Q: What does DFT (LDA) give for tetragonal NbSiAs (space group No. 129) (-2% (110) biaxial strain)?
A: The density of states within about 0.2 eV of the Fermi level is 0.200 states/eV per atom.